r2SCAN gives a pair made of a N substitutional on O and a missing O atom in theta-Al2O3 (ground-state configuration in each charge state) (remark: not checked against measurements) a lowest principal value of the defect elastic dipole, q = -1, Fermi energy at the valence-band maximum (expansion positive) of -2.1 eV, a median eigenvalue of Pij for q = -1 and EF = Ev (positive = lattice expansion) of 2.1 eV and a largest principal value of the elastic dipole tensor in charge state -1 with the Fermi level at the VBM (positive for lattice expansion) of 5.1 eV.
r2SCAN predicts that an O vacancy in amorphous In-Ga-Zn oxide (In:Ga:Zn = 1:1:2) (162-atom sample no. 2) (remark: a learned potential made the glass; not checked against measurements) has an Em (long-range, from the deepest site), q = +2 of 1.35 eV.
r2SCAN + transition-state theory with r2SCAN vibrations predicts that the Si self-interstitial in Rh2Si (Pnma) (remark: this method missed its lab check on diffusion in compounds) has a base-10 logarithm of the a-axis defect diffusivity in cm²/s at 300 °C of -9.0.
r2SCAN gives Ru_Mo in a-Mo2C (averaged over the different sites) (remark: not checked against measurements; a learned potential made the glass) an E_sub (vs. bulk Ru and bulk Mo) of 0.25 eV.
transition-state theory on r2SCAN+rVV10 gives Mo(CO)6 adsorbed on a full inhibitor layer of benzotriazole (bound by benzotriazole → C6H5N3*; 2.0 per nm²) on pristine W(110) (in-plane cell area 1.48 nm², pressure of the gas 10 Pa) (remark: not checked against measurements; with estimated vibrations) a log10 of the equilibrium fractional coverage by the intact molecule at 250 °C, ignoring reactions of -9.2.
r2SCAN predicts that an O atom (bonded to 2 In and 1 Ga; 3.45 Å from the defect) at interstitial H (charge +1; as a hydroxyl; nearest metals Ga at 2.5 Å, In at 2.7 Å, Ga at 2.9 Å, Ga at 3.2 Å and In at 3.2 Å) in amorphous In-Ga oxide (In:Ga = 3:1) (remark: such values missed their lab check; a learned potential made the glass) has a C_Q(¹⁷O) of 5.87 MHz and an EFG asymmetry parameter η of 0.60.
CCSD(T)//ωB97X-D3(BJ) predicts that the gas-phase ion-pair formation e⁻ + dmap → CH2NMe2⁻ + MeCHO⁺ + e⁻ (parent molecule: 1-dimethylamino-2-propoxyl radical) (remark: not checked against measurements) has a thermodynamic energy threshold E_thr at 0 K of 10.37 eV.
scalar-relativistic r2SCAN predicts that the K–Sb pair (neutral atoms, isolated) (head-on impact, CM-frame energies, lowest electronic state obtained) (remark: not checked against measurements) has a minimum approach distance at an energy of 1 eV of 2.349 Å, a minimum approach distance at an energy of 3 eV of 2.122 Å, a minimum approach distance at an energy of 10 eV of 1.759 Å, a minimum approach distance at an energy of 30 eV of 1.459 Å, a minimum approach distance at an energy of 100 eV of 1.139 Å and a minimum approach distance at an energy of 300 eV of 0.851 Å.
scalar-relativistic ωB97M-V predicts that the Mg–La pair (neutral atoms, isolated) (head-on impact, CM-frame energies, lowest electronic state obtained) (remark: not checked against measurements) has a minimum approach distance at an energy of 1 eV of 2.444 Å, a minimum approach distance at an energy of 3 eV of 2.144 Å, a minimum approach distance at an energy of 10 eV of 1.756 Å, a minimum approach distance at an energy of 30 eV of 1.431 Å, a minimum approach distance at an energy of 100 eV of 1.057 Å and a minimum approach distance at an energy of 300 eV of 0.780 Å.
r2SCAN+rVV10//rev-vdW-DF2 gives the reaction Ir(hfac)* → Ir* + hfac* on Ir(111) (hfac: hexafluoroacetylacetonate) (remark: the same calculation in rev-vdW-DF2 missed its lab check; the barrier may be too low, as DFT didn't follow the whole path; DFT didn't follow the whole path) an Ea from the adsorbed reactant of 1.25 eV.
rev-vdW-DF2//r2SCAN+rVV10 gives hexafluoroacetylacetone (enol) adsorbed on hydroxylated monoclinic ZrO2(-111), with 4.5 bridging OH per nm² (coverage 0.75 per nm², intact) (remark: not checked against measurements; at best metastable, as a reacted form is lower in r2SCAN+rVV10; a bond of the surface opens) an electronic adsorption energy ΔE_ads, exothermic negative of -1.28 eV.
LAK on r2SCAN geometries predicts that a Zn atom (bonded to 4 O at 1.96 to 2.04 Å) in amorphous InGaZnO_x (In/Ga/Zn molar ratio 2/1/2) (defect-free, melt-quenched sample 3) (remark: such values missed their lab check; a learned potential made the glass) has a ⁶⁷Zn NQCC (C_Q) of 11.0 MHz.